Calculated properties

B4N3P (space group R-3m) (+1.5% shear strain between [1-100] and [11-20]) was studied in PBE+D3(BJ), where its effective mass of electrons equals 0.65 m0.